When the Ta₅Pt (010) surface in Cmmm, No. 65 (20.2 Å thick layer) is calculated with BEEF-vdW (remark: doubtful: it includes the strain energy of another functional's geometry), the surface energy γ is 2.99 J m-2.
When the Ru₂Si (100) surface in C2/m, No. 12 (14.6 Å thick layer) is calculated with PBEsol, the mean nearest-neighbour distance is 2.395 Å, the vertical distance between the film's topmost and bottommost nuclei is 13.71 Å and the minimum interatomic distance is 2.345 Å.
We ran PBEsol on the HfZr₂S₆ (112̄0) surface in P3̄m1, No. 164 (4.7 Å thick layer) and found that its electron affinity (EA) is 5.00 eV.
When a sheet of Zr2TiS6 in C2/m (2 layers) is calculated with HSE06+D3, the cleavage energy Ecl is 0.27 J m-2.
When anti-CdI2-type Ti2O in P-3m1 is calculated with r²SCAN, the DOS within ~0.4 eV of EF is 0.356 states/eV per atom.
When IrRh₃P₈ in P1, No. 1 is calculated with SevenNet-l3i5 (machine-learned potential), the polycrystalline shear modulus in the Voigt-Reuss-Hill approximation is 42.28 GPa, the polycrystalline Young's modulus (Hill) is 116.9 GPa, the highest Γ-point phonon frequency of the simulation cell is 439.8 cm-1, the alloy formation enthalpy from the P21/c parent compounds RhP₂ and IrP₂ is -2.128 meV/atom, the isotropic Poisson ratio (VRH) is 0.382 and the longitudinal sound velocity vl (polycrystalline) is 5.740 km s⁻¹.
When Nb substituting for Mn in MnCl2Br2 in P-1 (1 in 6) is calculated with r²SCAN, the M_tot per cell is 16 μB and the largest local spin magnetic moment μ_spin is 3.810 μB.
We ran PBEsol on a Hg_Zn center (site 2 of 3) in CaMg₂Zn₉ in C2/m, No. 12 (1 of 27 replaced) and found that its ΔE_sub is 0.17 eV.
When Cs2AgTlF6 in Fm-3m is calculated with RS-DDH, the theoretical HOMO-LUMO energy gap ΔEHL is 3.108 eV.
We ran PBEsol on a Zn_Si center (next to 5 Ir and 4 Ta) in TaIrSi in P2₁/m, No. 11 (1 of 12 replaced) and found that its ΔE_sub is 1.93 eV.
We ran HSE06 on a (110)-cut slab of IrIn₂ (≈9 Å thick, In → Mg substitution at the outermost In sites) and found that its theoretical band gap is 0.00 eV.
We ran evGW0@r2SCAN on a nanosheet of ordered HfS₁.₅Se₀.₅ in Pm, No. 6 (1-layer) and found that its theoretical band gap is 2.67 eV.
We ran PBEsol on the ordered Ag₃In₀.₅Al₀.₅ (112̄0) surface in R3̄, No. 148 (7.6 Å thick layer) and found that its surface energy γ is 0.99 J m-2.
When Nb₅Mo in Cmmm, No. 65 is calculated with LDA (VWN), the DOS within ~0.2 eV of EF is 1.155 states/eV per atom.
When PtCu₆ in I4/mmm, No. 139 is calculated with r²SCAN, the a-axis lattice constant is 2.727 Å and the lattice constant c is 22.71 Å.
When Si substituting for Ga (site 1 of 3) in In3Ga3As2Sb4 in Pmm2 (1 in 6) is calculated with optB88-vdW, the theoretical HOMO-LUMO energy gap ΔEHL is 0.000 eV.